Computed values

According to optB86b-vdW, Cd2OS (P3m1) (ε_biax = +1.2% in the (0001) plane) has an E(ε) − E(0) of 1.629 meV per atom and an average of the two in-plane principal stresses (tension taken as positive) of 1.105 GPa.

According to DFT-PBEsol, Na2TaNbO6 (P4/mmm) ([100] axis strained uniaxially by -1.5%) has an E(ε) − E(0) of 4.143 meV per atom and a σ (uniaxial, tension positive) of -7.060 GPa.

At the EAM (force field) level, TiTaMo4 (P2/m) (ε_biax = +1.5% in the (001) plane) shows an E(ε) − E(0) of 8.187 meV per atom and an average of the two in-plane principal stresses (tension taken as positive) of 5.295 GPa.

According to PET-MAD-S 1.6+D3(BJ) (machine-learned potential), a 2D sheet of Hf2ZrS3Se3 (uniaxially strained by +2% along a shortest lattice vector) has an E(ε) − E(0) of 3.412 meV per atom and a σ_2D (uniaxial, tensile positive) of 1.351 N/m.

At the PET-MAD-S 1.6 (machine-learned potential) level, CdZn5O6 (Cm) (+2.4% (100) biaxial strain, out-of-plane dimension fixed) shows an E(ε) − E(0) of 12.70 meV per atom and an average of the two in-plane principal stresses (tension taken as positive) of 6.527 GPa.

At the SevenNet-0 (machine-learned potential) level, SrFeNO2 (P4/mmm) (ε_biax = -2% in the (001) plane) shows an E(ε) − E(0) of 5.999 meV per atom and an average of the two in-plane principal stresses (tension taken as positive) of -4.243 GPa.

At the PBE+D2 level, Mo2S2SeTe (P3m1) ([0001] axis strained uniaxially by +1%) shows an E(ε) − E(0) of 0.384 meV per atom and a σ (uniaxial, tension positive) of 0.583 GPa.

According to DFT-r2SCAN, NaCl-type LiH ([110] axis strained uniaxially by -3%) has an E(ε) − E(0) of 2.344 meV per atom and a σ (uniaxial, tension positive) of -3.209 GPa.

At the PET-OMat-S (machine-learned potential) level, MoFe2B4 (Immm) (+2.25% (100) biaxial strain, out-of-plane dimension fixed) shows an E(ε) − E(0) of 16.89 meV per atom and an average of the two in-plane principal stresses (tension taken as positive) of 13.72 GPa.

At the PET-MAD-S 1.6 (machine-learned potential) level, Cu7Al2Ga2 (P-6m2) ([1-100] axis strained uniaxially by +3%) shows an E(ε) − E(0) of 5.763 meV per atom and a σ (uniaxial, tension positive) of 4.559 GPa.

According to DFT-PBEsol, Ba2NbZrO6 (P4/mmm) (-1.5% biaxial strain in the (100) plane) (remark: doubtful) has an E(ε) − E(0) of 8.001 meV per atom.

At the DFT-r2SCAN level, ordered Sn0.1Ge0.7Si0.2 (R3m) (ε_biax = +2.25% in the (0001) plane) shows an E(ε) − E(0) of 11.99 meV per atom and an average of the two in-plane principal stresses (tension taken as positive) of 3.512 GPa.